Calculated properties

A free-standing 0.68 nm thick (111) film of Pt in Fm-3m (3 atomic layers, with 7.5 N atoms/nm² adsorbed in an ordered layer on the top face) was studied in DFT (PBEsol) (remark: the adsorbed layer is unstable against desorbing as molecules), where its N height above the topmost atom of the film equals 1.06 Å and its shortest N(ads)–Pt interatomic distance equals 1.93 Å.